First-principles data

At the DFT-PBE level, Cu (-2.25% (001) biaxial strain, out-of-plane dimension fixed) shows a resistivity times mean free path, ρλ (in the basal plane) of 6.589 10⁻¹⁶ Ω m², a resistivity times mean free path, ρλ (along c) of 6.509 10⁻¹⁶ Ω m², an energy relative to the unstrained cell of 12.08 meV/atom and a mean in-plane stress, positive in tension of -7.650 GPa. According to DFT-PBEsol, GaAlAs2 (#156) (P = 2 GPa) (remark: without LO-TO splitting) has a highest zone-center phonon frequency of 366 cm-1.